With r2SCAN+rVV10, we obtain for AlCl3 adsorbed on hydroxylated monoclinic HfO2(-111), with 2.3 terminal OH and 2.3 bridging OH per nm² (coverage 0.76 per nm², intact) a length of the shortest adsorbate-to-surface Cl-Hf bond of 2.62 Å, a length of the shortest adsorbate-to-surface Al-O bond of 1.81 Å and a largest adsorption-induced change in Al-Cl bond length of 0.184 Å.
With LAK on r2SCAN geometries, we obtain for an O atom (bonded to 1 In, 1 Ga and 1 Zn at 1.82 to 2.16 Å) in low-density a-InGaZnO₄ (ρ = 5.53 g/cm³) (defect-free, quenched sample 7) (remark: such values missed their lab check; a learned potential made the glass) a ¹⁷O QCC (C_Q) of 4.98 MHz.
With r2SCAN+rVV10 on rev-vdW-DF2 geometries, we obtain for an ordered monolayer of the thiol C12H26S (R-SH → RS* + H*, R = dodecyl, H* on a surface anion) on clean GaN(101̄0) (remark: not checked against measurements; a small difference, which magnifies errors) a ΔE per added molecule (2.43 → 3.04 molecules/nm², ΔE < 0 favorable) of -4.2 eV and a ΔE per added molecule (3.04 → 4.06 molecules/nm², ΔE < 0 favorable) of -4.0 eV.
With DFT-r2SCAN, we obtain for Cu at the Σ5 (001) twist grain boundary in bcc Mo (substituting on the most compressed Mo site, one solute atom per 0.99 nm²) (remark: this method missed its lab check) an impurity segregation energy with respect to the substitutional position in bulk Mo (negative = attractive) of -0.67 eV.
With HSE06-D3(BJ)//r2SCAN+rVV10, we obtain for the reaction GeH4 → GeH3* + H* (opening one of the surface's Si-O bonds) on dehydrated a-SiO₂ (1.4 free OH nm⁻², strained and exposed Si) (1.45 nm² cell) (remark: not checked against measurements; one patch of a glass that a learned potential made; the slab has a lower form) an energy change of reaction from isolated reactants to adsorbed products of -1.16 eV.
Calculations on Ni/Si-terminated NiSi(111) with an adlayer of N atoms (1.16 nm² cell) with RPBE//rev-vdW-DF2 (remark: not checked against measurements; the surface itself rearranges) yield an average formation energy per adsorbed species at 5.2 per square nanometre, relative to N₂ in the gas phase of -0.24 eV, an average formation energy per adsorbed species at 10.4 per square nanometre, relative to N₂ in the gas phase of -0.22 eV and an average formation energy per adsorbed species at 15.5 per square nanometre, relative to N₂ in the gas phase of 0.03 eV.
With dielectric-dependent range-separated hybrid r2SCAN, we obtain for Ti_Mo in free-standing monolayer 2H-MoSe₂ (remark: such values missed their lab check) an ε(2-/-) − Ev of 1.87 eV, an Ec − ε(2-/-) of 0.57 eV and a defect level ε(-1/-2) with respect to the vacuum level of -4.12 eV.
With PBEsol ΔSCF on r2SCAN+rVV10 geometries, we obtain for a surface Ru atom (bonded to 9 Ru, and to 2 C of the adsorbate; 0.1 Å above the adsorbate-free surface's top heavy atom) beside intact adsorbed acetylacetone (enol) on clean Ru(0001) (coverage 0.99 per nm²) (remark: its lab check passed, but had no case like this) a Ru 3d5/2 core-level binding energy relative to EF (calibrated against one experimental peak) of 279.74 eV and a Ru 3d5/2 BE shift from the substrate signal of -0.26 eV.
Calculations on the GeF₃-OSiH₃ + H₃O⁺ acid hydrolysis reaction (aqueous, Ge-O cleavage, SiGe oxide cluster model) (3 further explicit waters, etchant at 1 mol/L) with ωB97M-V/SMD//B3LYP-D4 (remark: this method missed its lab check) yield a reactant complex (RC) electronic energy relative to infinitely separated reactants of -22.4 kJ/mol and an electronic energy change from the isolated reactants to the product complex of -81.0 kJ/mol.
Calculations on an isolated pair of neutral Fe and Ge atoms (lowest electronic state found, relative to the separate atoms) with scalar-relativistic ωB97M-V (remark: not checked against measurements) yield an interaction energy at a separation of 1.2 Å of 37.93 eV, an interaction energy at a separation of 1.3 Å of 23.27 eV, an interaction energy at a separation of 1.4 Å of 14.13 eV, an interaction energy at a separation of 1.5 Å of 8.392 eV, an interaction energy at a separation of 1.6 Å of 4.778 eV and an interaction energy at a separation of 1.8 Å of 0.470 eV.
Calculations on one Cu atom on a free-standing trigonal-prismatic (1H) MoSe₂ monolayer with two adjacent Se top-bottom pairs missing with rev-vdW-DF2 on r2SCAN+rVV10 geometries (remark: not checked against measurements; leaving the opening costs more) yield a penetration barrier through the sheet from the landing site of 1.10 eV.
Calculations on the reaction N-H* + SiHCl3 → N-SiCl3* + H2 on a-Si₃N₄ with an areal density of 4.3 per nm² for NH₂ and 4.3 per nm² for NH (1.16 nm² cell) with r2SCAN+rVV10 (remark: this method missed its lab check on barriers; includes a surface proton's move; its edge-sharing tetrahedra may be unusually reactive; one patch of a glass that a learned potential made; other bonds change too; the slab has a lower form) yield an activation energy from the adsorbed state of 0.93 eV.
Calculations on the elementary step MoO₂Cl₂* → MoO₂Cl* + Cl* on the Si termination of tetragonal MoSi₂(112) at 12.1 nm⁻² O precoverage (1.24 nm² cell) with harmonic transition-state theory on optB88-vdW//rev-vdW-DF2 (remark: the same calculation in rev-vdW-DF2 missed its lab check on clean surfaces' barriers; the surface itself rearranges; an adsorbed state may be short-lived; it may split as it lands; the layer has a lower arrangement that the search missed; the saddle has no imaginary mode on a rigid slab; the layer rearranges into a higher form than its reference, and a lower one may exist; may include a further rebuilding of the surface; DFT didn't follow the whole path) yield a base-10 logarithm of the forward reaction rate constant in s⁻¹ at 200 °C of -18.6, a base-10 logarithm of the forward reaction rate constant in s⁻¹ at 300 °C of -13.4 and a base-10 logarithm of the forward reaction rate constant in s⁻¹ at 400 °C of -9.8.
Calculations on a rutile TiO₂ supercell (8 formula units) with 1 Dy and 1 Ta substituting for Ti atoms (lowest arrangement found, stress-free, space group Cm, the ideal rutile cell's axes a ≤ b, single domain at 0 K and fixed strain) with r2SCAN+rVV10 with PBEsol's Born charges and ε∞ (remark: this method missed its lab check; the cell is polar, so this may be a frozen ferroelectric's response; undoped rutile TiO2 comes out much too soft) yield a differential permittivity along b averaged over fields from −1 to +1 MV/cm of 126, a change in b-axis polarization from 0 to 1 MV/cm, for the stiffer sign of the field of 10.62 μC/cm2, an energy stored per unit volume in a 1 MV/cm field along the stiffer of the ±b directions of 4.80 J/cm³, an electric-field-induced polarisation under 1 MV/cm in the more polarisable sense of the b axis of 11.51 μC/cm2 and an ESD at 1 MV/cm along b (softer bias polarity) of 4.95 J/cm³.
With DFT-PBEsol, we obtain for tungsten cluster (n = 4) on a bare alpha-phase Al₂O₃(0001) substrate (lowest form found, unreacted with the surface) (remark: the same calculation in r2SCAN+rVV10 missed its lab check) a per-atom dissociation energy of the supported cluster into isolated adatoms of 3.31 eV, an adatom detachment energy (one atom, final state an isolated adatom) of 4.64 eV, an energy per atom above the bulk-metal reference of 3.29 eV, a mean adsorption energy per atom relative to free atoms (positive = exothermic) of 5.86 eV and an energy to split into supported clusters of 2 and 2 atoms of 5.86 eV.
With r2SCAN on HSE06 geometries, we obtain for the aluminum-aluminum pair (AlSi–AlSi) in Si (elemental silicon) (charge -1, spin 1/2, about D3d symmetry, nucleus: Si with 4 Si at 2.35 to 2.36 Å, 7.59 Å from the atom with the most spin, mean of 6 alike) a ∫(ρ↑ − ρ↓) dV over the atom's Voronoi cell of 0.006 electrons.